Calculated properties

crystal, space group, system, functional, remark, result
Pb3HgTe4, P-43m, -, MVS, -, directional harmonic mean hole mass ⟨1/mh*⟩⁻¹ 0.549 m0
NiAl2S4, C2/m, -, AM05, -, computed band-gap energy 0.21 eV
Ag2AlGaS4, I-4, -, r2SCAN, -, ρ 4.290 g/cm^3; mean nearest-neighbour distance 2.336 angstrom; cell parameter a 5.738 angstrom; length of lattice vector c 10.36 angstrom; average distance from the S site to its 4 nearest neighbors 2.415 angstrom
AgCu5P, P4/mmm, -, LDA, -, enthalpy of formation 0.08 eV atom⁻¹
ZrRuCoAl, F-43m, -, PBEsol, -, wavenumber of the lowest-lying optical phonon at the Brillouin zone centre (negative if imaginary) 217.8 cm^-1
Nb3MoN3, Immm, -, PBEsol, -, enthalpy of formation -1.06 eV atom⁻¹
RbNa2Ag3P2, R-3m, -, PBEsol+D3(BJ), -, enthalpy of formation -0.27 eV atom⁻¹
ordered In0.25Ga0.75N, R3m, +1.5% shear strain between [0001] and [1-100], PBEsol, -, average electron effective mass 0.09 m0
CaPt4O8, R-3m, -, LDA, -, DOS within ~0.4 eV of EF 0.661 states/eV per atom
alpha-zinc phosphide, P4_2/nmc, -1% biaxial strain in the (001) plane, HSE06, -, out-of-plane strain normal to (001) 0.952 %
NaInS2, I-42d, -, r2SCAN, -, average electron effective mass 0.30 m0
Pb7SiC4, P3m1, -, PET-MAD-S 1.6 (machine-learned potential), -, isotropic shear modulus μ (Hill approximation) 11.36 GPa; Young's modulus (Voigt–Reuss–Hill average) 31.31 GPa; elastic stiffness c11 71.98 GPa; elastic stiffness c12 33.97 GPa; elastic stiffness c13 26.21 GPa; elastic stiffness c33 67.70 GPa
TlHBr2, I4/mcm, -, WC, -, isotropic shear modulus μ (Hill approximation) 7.63 GPa; Young's modulus (Voigt–Reuss–Hill average) 20.29 GPa; elastic stiffness c11 33.60 GPa; elastic stiffness c12 20.33 GPa; elastic stiffness c13 15.26 GPa
ordered Ta0.4Nb0.6, I4/mmm, on the lattice of Ta2Mo3, r2SCAN, -, mean nearest-neighbour distance 2.768 angstrom; first-shell ⟨d⟩ at the Nb site 2.915 angstrom
CsCdInCl6, P312, -, PBEsol, -, elastic stiffness c33 17.89 GPa; elastic stiffness c44 6.41 GPa; polycrystalline Poisson's ratio ν (Hill average) 0.336; longitudinal wave speed cL in a polycrystal 2.790 km s⁻¹; transverse sound velocity vt of the polycrystalline aggregate 1.387 km s⁻¹; Debye temperature ΘD from the average sound velocity 144.4 K
TiCo4Al3, I4/mmm, at 9 GPa, GAM, -, DOS within ~0.2 eV of EF 0.556 states/eV per atom; degree of spin polarisation around EF 61.79 %; maximum local spin moment 0.393 μB
CaCu2Al, R-3m, on the lattice of BaCu2Al, HSE06, -, computed band-gap energy 0.00 eV
BaSrZrTiO6, F-43m, -, r2SCAN, -, average electron effective mass 0.65 m0
lithium triniobate, P2_1/c, -, HSE06, doubtful, average electron effective mass 2.29 m0
CrGeO4, P-42_1m, -, r2SCAN, -, DOS within ~0.4 eV of EF 0.170 states/eV per atom; degree of spin polarisation around EF 99.37 %; maximum local spin moment 2.181 μB
CuMo8, I4/mmm, -, EAM (force field), -, elastic stiffness c44 106.0 GPa; polycrystalline Poisson's ratio ν (Hill average) 0.287; longitudinal wave speed cL in a polycrystal 6.119 km s⁻¹; transverse sound velocity vt of the polycrystalline aggregate 3.344 km s⁻¹; Debye temperature ΘD from the average sound velocity 446.0 K
PtSeS, Pm, Pm order with 46% unlike pairs, rev-vdW-DF2, -, configurational energy relative to the ordered P2/m structure containing 67% unlike pairs 5.345 meV/atom
TiPtAg2, P21/m, -, EAM (force field), -, compression modulus 128 GPa
Cs4CdZnSi2, C2/m, -, PBEsol, -, computed min. direct gap 0.307 eV